Simulation summary

| Formula | Space group | Case | Functional | Remark | Result |
|---|---|---|---|---|---|
| Cu1 Ir1 Sc2 | P4/mmm, #123 | neutral Sc-on-Ir antisite defect, 32-site supercell, all Δμ = 0 relative to the elemental phases | r²SCAN+rVV10 | - | energy of formation 3.30 eV |
| Hf1 Po1 (112̄0) | P6₃/mmc, #194 | 9.3 Å thin film | HSE06 | - | density of states within about 0.4 eV of the Fermi energy 0.431 states/eV per atom |
| Cs1 Na2 S4 Ta1 | I4̄2m, #121 | - | PBEsol | doubtful | harmonic average of the effective mass of holes over crystal directions 1.458 m_0 |
| Cs3 F1 O4 Te1 | P4̄3m, #215 | - | HSE06 | - | cell parameter a 6.213 Å |
| C₁₄N₂H₆SeS | P1, #1 | - | rVV10 | - | electron effective mass m* 0.47 m_0 |
| Nb2W5C7 | P-6m2 | - | MACE-MPA-0 (machine-learned potential) | - | Voigt–Reuss–Hill shear modulus 194.6 GPa; isotropic Young's modulus in the Voigt–Reuss–Hill (VRH) scheme 507.9 GPa; elastic constant C11 705.9 GPa; elastic constant C12 294.8 GPa; elastic constant C13 275.5 GPa; elastic constant C33 802.6 GPa |
| HfZr3S8 | R-3m | - | TASK | - | electron effective mass m* 0.56 m_0 |
| Ti2Ag | I4/mmm | Sn substituting for Ti, 1 in 18 | LDA | doubtful: it includes the strain energy of another functional's geometry | ΔE_sub -0.34 eV |
| Bi1 Sc1 Te3 | R3m, #160 | atomically thin sheet, N = 2 layers | rev-vdW-DF2 | - | theoretical minimum vertical band gap 0.274 eV |
| Pt2 Ru1 Sc3 | P3̄m1, #164 | - | PET-OMAD-S (machine-learned potential) | doubtful: the cell is unstable against strain in DFT | B0 143 GPa |
| L12 NbRu₃ | Pm3̄m, #221 | Zn substituting for Nb, 1-in-8 replacement | HSEsol | - | density of states within about 0.4 eV of the Fermi energy 0.792 states/eV per atom |
| Ca2 Cd1 O3 (0 0 1) | Immm, #71 | 5.0 Å thin film | SevenNet-l3i5+D3(BJ) (machine-learned potential) | - | E_surf 1.84 J/m^2 |